reaction Ir(Cp)* + H* → Ir* + CpH* on Ir(211) | RPBE//rev-vdW-DF2 (remark: the saddle is mainly another motion than the bond's breaking) | E_a relative to separately adsorbed reactants: 1.61 eV
the reaction MoO(NH)Cl4* + H* → MoO(NH)Cl3* + HCl* on Mo/N-terminated β-Mo2N(001) | rev-vdW-DF2 (remark: this method missed its lab check; a much lower path may exist; only an estimate, as no saddle converged; further bonds break past the saddle) | E_a relative to separately adsorbed reactants: 2.42 eV
MoO2Br2* + SiI3* → MoO2Br* + SiBrI3* on tetragonal MoSi2(112) (Si termination) | RPBE//rev-vdW-DF2 (remark: further bonds break past the saddle) | E_a relative to separately adsorbed reactants: 0.66 eV
NH3* + O* → NH2* + OH* on Rh(211) | rev-vdW-DF2 (remark: this method missed its lab check; a lower minimum lies just before the saddle) | E_a relative to separately adsorbed reactants: 0.75 eV